Simulation summary

When a neutral O vacancy (next to 2 Ir and 1 W) in IrWO5 (Amm2) (28-atom cell, from the pure elements) is calculated with LDA (remark: doubtful: it includes the strain energy of another functional's geometry), the E_f is 3.4 eV.

We ran PET-OMat-S (machine-learned potential) on a neutral Ga-on-P antisite (site 2 of 3) in In₃Ga₂P₃As₂ (Imm2, No. 44) (30-atom simulation cell, with respect to the elemental phases) and found that its E_f is 1.9 eV.

When a neutral missing In atom in InGaAl₂N₄ (P-42m, No. 111) (32-atom simulation cell, with respect to the elemental phases) is calculated with PET-OMat-S (machine-learned potential), the E_f is 5.6 eV.

We ran optB88-vdW on a neutral Sb-on-Ga antisite in In₂Ga₂P₃Sb (Cmm2, No. 35) (32-atom simulation cell, with respect to the elemental phases) (remark: doubtful: it includes the strain energy of another functional's geometry) and found that its E_f is 2.1 eV.